InGaN2 (P-4m2, #115), neutral N-site vacancy, biaxial ε_∥ = -0.5%, (001) plane in the ordered lattice's basis, cell size 32 atoms by GGA-PBEsol → average nearest-neighbor outward relaxation at the defect site -0.006 Å, maximum change in position of a host atom 0.211 Å
NbPtSSe3 (P3m1), neutral Nb vacancy, 24-atom cell by PBE+D3(BJ) → average nearest-neighbor outward relaxation at the defect site -0.049 Å, maximum change in position of a host atom 0.188 Å